Simulation summary

With PET-OMAD-S (machine-learned potential), we obtain for LaGa3Al (I4mm) (remark: doubtful: it relaxed to a cell whose proportions differ from the given one's by over 8%) a lowest optical-branch frequency at the BZ center (negative for an imaginary mode) of 34.85 1/cm. With PBEsol+SOC, we obtain for ZrTaFeAl3 (R3m) a density of states within about 0.2 eV of the Fermi energy of 0.804 states/eV per atom, a highest spin moment of any atom of 1.773 μB and a maximum magnitude of the site-projected orbital moment of 0.111 μB. With PBEsol, we obtain for zinc diphosphide (ZnP2) (P63/mmc, no. 194) a volumetric mass density of 4.596 g/cm³, an average distance from each atom to its closest neighbor of 2.416 Å, a unit-cell parameter a of 3.307 Å, a unit-cell parameter c of 9.716 Å and a ⟨dNN⟩ (Zn site, 12-fold coordination) of 2.954 Å. Measurements on ZnP2 (phase not stated) find a density of 3.51 g/cm³. Calculations on Zr3In3Al2 (P-62m) with PBEsol yield an elastic modulus C33 of 141.5 GPa, an elastic modulus C44 of 92.75 GPa, a Poisson's ratio νH in the Hill approximation of 0.262, a speed of sound (longitudinal, polycrystalline) of 5.020 km s⁻¹, a speed of sound (shear waves, polycrystal) of 2.852 km s⁻¹ and a Debye temperature from elastic wave velocities of 345.1 K. With PBEsol+D3(BJ), we obtain for ordered Ba0.5Sr1.5Zn (P4mm, no. 99) (+2% uniaxial strain parallel to [001]) a density of states within about 0.2 eV of the Fermi energy of 0.784 states/eV per atom, an energy relative to the unstrained structure of 1.484 meV/atom and a longitudinal stress in uniaxial tension (+) or compression (−) of 0.687 GPa. Calculations on Ca3STe2 (I4/mmm, no. 139) with MVS (remark: doubtful) yield an electron band mass of 0.37 mₑ. Calculations on CoBaAsO6 (P312, no. 149) (at the lattice parameters of BaRhAsO6) with MACE-MPA-0+D3(BJ) (machine-learned potential) (remark: without LO-TO splitting) yield a highest optical phonon frequency at Γ of 556 1/cm. Calculations on NbRb2Cl6 (Fm-3m, no. 225) with PBEsol yield a formation enthalpy of -1.69 eV atom⁻¹. Experiment gives it a formation enthalpy of -1619 kJ/mol. With LAK, we obtain for Bi2SrO6 (P-31m, no. 162) a formation enthalpy of -1.51 eV atom⁻¹. With DD-PBE0, we obtain for Sn2BaO3 (C2/c, no. 15) (under +2.25% shear between [001] and [010]) a calculated lowest direct band-gap energy E_dir of 2.540 eV. With PBEsol, we obtain for Ba3PCl3 (Pm-3m) an elastic modulus C44 of 11.10 GPa, a Poisson's ratio νH in the Hill approximation of 0.268, a speed of sound (longitudinal, polycrystalline) of 3.925 km s⁻¹, a speed of sound (shear waves, polycrystal) of 2.211 km s⁻¹ and a Debye temperature from elastic wave velocities of 222.3 K. Calculations on SnHfS2Se2 (Cm, no. 8) (-4.5% strain along [001], no Poisson relaxation) with r²SCAN+D3(BJ) yield a lowest optical-branch frequency at the BZ center (negative for an imaginary mode) of 52.66 1/cm.